MgZnO$_{2}$ (Pmc2$_{1}$, orthorhombic), copper dopant on a zinc site (Cu$_{\mathrm{Zn}}$), ordered phase of the alloy | HSE06 hybrid DFT | Cu–O nearest-neighbour bond length for charge +1 1.89 Å | displacement of Cu from the lattice site in charge state +1 0.07 Å | Cu–O nearest-neighbour bond length for charge 0 1.92 Å | displacement of Cu from the lattice site in charge state 0 0.05 Å | Cu–O nearest-neighbour bond length for charge -1 2.06 Å | displacement of Cu from the lattice site in charge state -1 0.09 Å
Mo(110) surface with a 1/2 ML (2×1) oxygen overlayer in threefold sites, surface Mo atom (bonded to O and 10 Mo, and to O of the adsorbate; 1.1 Å below the adsorbate-free surface's top heavy atom) beside reacted BuPO3H2 (split into C4H10O3P (on Mo) and H (on O)), adsorbed at an areal density of 0.55/nm² | r²SCAN+rVV10 (remark: other products may be lower) | molybdenum–oxygen bond length 2.10 Å | d$_{min}$(Mo–Mo) 2.62 Å | largest bond length d(Mo–Mo) 3.27 Å | Mo–O(ads) bond length 2.16 Å